When the ligand transfer F* + Si(CH3)4 → CH3* + SiF(CH3)3, which hands CH3 to a top Al atom (originally bonded to 5 F) on (11-20)-oriented α-AlF$_3$ (1.39 nm² cell) is calculated with ωB97M-V//r2SCAN+rVV10 (remark: r2SCAN+rVV10 missed its lab check on barriers; a more strongly bound state lies off this path), the overall barrier (largest rise from any state to a later one, desorption included) is 1.07 eV.
We ran r2SCAN+rVV10 on rescaled rev-vdW-DF2 geometries on outward diffusion of carbon at the Si/Ti-terminated C54-TiSi$_2$(131) surface (axes a < b < c, 1.4 C atoms/nm², from its most stable site up to 2.15 Å deep to that on the surface) (remark: not checked against measurements; a host atom moved far off its site; a lower minimum on the inner side makes the barrier from there higher; the highest saddle may be that of a move along the surface; the saddle leads to a state with a displaced host atom) and found that its overall barrier (without zero-point energy) is 0.32 eV.
When near-surface diffusion of atomic F into the Rh(110) slab (1.6 F atoms/nm², from its most stable site on the surface to that up to 2.15 Å deep) is calculated with BEEF-vdW on rescaled rev-vdW-DF2 geometries (remark: not checked against measurements; the saddle leads to a state with a displaced host atom), the overall barrier (without zero-point energy) is 4.35 eV.
We ran HSE06-D3(BJ)//r2SCAN+rVV10 on the etch step *ZrF4 + *O + HF(g) + HF(g) → *ZrF4-F + *O-H + HF(g) (HF splitting its H-F bond over ZrF4 and O, with a second HF as the proton's relay) on fluorinated monoclinic-phase ZrO$_2$(-111), surface F density 18.0 nm⁻² (at a site with one Zr that starts bonded to O at 1.97, O at 1.99, O at 2.24, F at 2.02, F at 2.07, F at 2.16 and F at 2.36 Å, 1.33 nm² cell) (remark: not checked against measurements; a better way to the gas may need less; the surface is metastable, as it has a lower form) and found that its overall barrier (largest rise from any state to a later one, desorption included) is 1.66 eV.
We ran rev-vdW-DF2 on B out-diffusion at the Al-terminated θ-CuAl$_2$(001) surface (1.4 B atoms/nm², from its most stable site 2.15 to 5 Å deep to that up to 2.15 Å deep) (remark: not checked against measurements) and found that its overall barrier (without zero-point energy) is 0.56 eV, its zero-point correction to the barrier is -0.03 eV and its rate prefactor (300 °C) is 7.5e+12 s⁻¹.
When outward diffusion of N at the Si-terminated MnP-type RhSi(011) surface (axes b < a < c, the most weakly bound atom of an adsorbed layer of 5.1 N atoms/nm² (4 per cell), with the others left on the surface, from its most stable site up to 2.15 Å deep to that on the surface) is calculated with RPBE on rescaled rev-vdW-DF2 geometries (remark: not checked against measurements; the saddle leads to a state with another adatom moved), the overall barrier (without zero-point energy) is 0.98 eV.
When the ligand transfer Cl* + Hhfac → hfac* + HCl, which hands hfac to a top Ga atom (originally bonded to 3 N and 2 Cl) on GaN(0001) with 0.75 ML Cl (relative to top-layer Ga) (1.05 nm² cell) is calculated with rev-vdW-DF2//r2SCAN+rVV10 (remark: r2SCAN+rVV10 missed its lab check on barriers; a higher saddle may lie on the way; a lower path may exist; includes a rearrangement after desorption; the polar slab has an unscreened field), the overall barrier (largest rise from any state to a later one, desorption included) is 1.65 eV.
We ran BEEF-vdW on rescaled rev-vdW-DF2 geometries on inward migration of chlorine at the Ni/Si-terminated (111) surface of NiSi (axes b < a < c, 1.3 Cl atoms/nm², from its most stable site on the surface to that 2.15 to 4.3 Å deep) (remark: not checked against measurements; a whole plane shifted sideways, so it may depend on the slab's size; the saddle leads to a state with a displaced host atom) and found that its overall barrier (without zero-point energy) is 6.95 eV.
When inward migration of F at the ScSi(010) surface with Sc termination (axes c < a < b, the most weakly bound atom of an adsorbed layer of 5.2 F atoms/nm² (3 per cell), with the others left on the surface, from its most stable site on the surface to that up to 2.15 Å deep) is calculated with RPBE on rescaled rev-vdW-DF2 geometries (remark: not checked against measurements; a lower route may have been missed; the saddle leads to a state with another adatom moved), the overall barrier (without zero-point energy) is 3.21 eV.
When outward diffusion of B at the Al-terminated γ-TiAl(110) surface (indices of the four-atom cell, 1.5 B atoms/nm², from its most stable site 2.15 to 5 Å deep to that up to 2.15 Å deep) is calculated with rev-vdW-DF2 (remark: not checked against measurements; a whole plane shifted sideways, so it may depend on the slab's size), the overall barrier (without zero-point energy) is 1.97 eV, the zero-point correction to the barrier is -0.04 eV and the rate prefactor (300 °C) is 1e+13 s⁻¹.
When inward diffusion of O at the Al/Ru-terminated RuAl(110) surface (the most weakly bound atom of an adsorbed layer of 10.5 O atoms/nm² (8 per cell), with the others left on the surface, from its most stable site up to 2.15 Å deep to that 2.15 to 4.3 Å deep) is calculated with rev-vdW-DF2 (remark: not checked against measurements), the overall barrier (without zero-point energy) is 1.80 eV, the zero-point correction to the barrier is -0.02 eV and the rate prefactor (300 °C) is 6.9e+12 s⁻¹.
We ran r2SCAN+rVV10 on the ligand transfer F* + Hhfac → hfac* + HF, which hands hfac to a top Al atom (originally bonded to 2 O and 2 F) on fluorinated α-phase Al$_2$O$_3$(0001) with 10.2 F per square nanometre (1.37 nm² cell) (remark: this method missed its lab check on barriers; a more strongly bound state lies off this path; the starting site has a lower form) and found that its overall barrier (largest rise from any state to a later one, desorption included) is 0.69 eV.
When inward hopping of F atoms at the stepped (321) facet of Mo (the most weakly bound atom of an adsorbed layer of 10.8 F atoms/nm² (6 per cell), with the others left on the surface, from its most stable site on the surface to that up to 2.15 Å deep) is calculated with r2SCAN+rVV10 on rescaled rev-vdW-DF2 geometries (remark: not checked against measurements; a lower route may have been missed), the overall barrier (without zero-point energy) is 5.27 eV.
We ran r2SCAN+rVV10 on rescaled rev-vdW-DF2 geometries on S out-diffusion at the stepped Ru(10-15) surface (1.0 S atoms/nm², from its most stable site up to 2.15 Å deep to that on the surface) (remark: not checked against measurements; a host atom moved far off its site; metastable, as a structure with a displaced host atom lies lower; the saddle leads to a state with a displaced host atom) and found that its overall barrier (without zero-point energy) is 0.73 eV.
We ran rev-vdW-DF2 on out-diffusion of B toward the Mo/Si-terminated t-MoSi$_2$(110) surface (1.9 B atoms/nm², from its most stable site 2.15 to 4.3 Å deep to that up to 2.15 Å deep) (remark: not checked against measurements; a lower minimum on the inner side makes the barrier from there higher; the saddle leads to a state with a displaced host atom) and found that its overall barrier (without zero-point energy) is 1.10 eV, its zero-point correction to the barrier is -0.04 eV and its rate prefactor (300 °C) is 9.9e+12 s⁻¹.
When the etch step *OH + *OH → *O + H2O(g) (H2O forming from OH and a neighbouring OH; once the site has reacted with 2 HF) on bare SnO$_2$ rutile (110) (1.29 nm² cell) is calculated with RPBE//r2SCAN+rVV10 (remark: not checked against measurements; a better way to the gas may need less; sensitive to the slab's thickness; the initial surface may have a lower form), the overall barrier (largest rise from any state to a later one, desorption included) is 2.61 eV.